First-principles data

At the r2SCAN+rVV10 level, a Pca2_1 HfO2 (100) slab in vacuum (2 cation layers) (polar axis ∥ c, double-sided H2O adsorption at 2 per 25 Å² per face) (remark: not checked against measurements) shows an interlayer relaxation between cation layers 1 and 2 relative to the bulk (numbered from the surface, averaged over both faces) of 1.9 %.
According to r2SCAN+rVV10, a freestanding ZrO2 membrane with (001) faces and 2 cation layers, derived from the tetragonal P42/nmc polymorph (indexed in a 3.6 × 3.6 × 5.2 Å basis, double-sided H2O adsorption, 2 per side per 26 Å² cell) (remark: not checked against measurements; the film left that phase as it relaxed, and what it became depends on the search) has an interlayer relaxation between cation layers 1 and 2 relative to the bulk (numbered from the surface, averaged over both faces) of -2.1 %.
According to r2SCAN+rVV10, a freestanding Hf0.5Zr0.5O2 membrane with (101) faces and 3 cation layers, derived from the tetragonal P42/nmc polymorph (indices based on a 3.6 × 3.6 × 5.2 Å unit cell, layered Hf/Zr ordering, 4 adsorbed H2O per face, 45 Å² surface cell) (remark: not checked against measurements; it may have no barrier to the lower form; sensitive to the arrangement of H; only metastable) has a relative change in interlayer spacing from the bulk value for cation layers 1 and 2 (layer 1 at the face with the higher vacuum level) of 1.7 % and a relative change in interlayer spacing from the bulk value for cation layers 2 and 3 (layer 1 at the face with the higher vacuum level) of 1.8 %.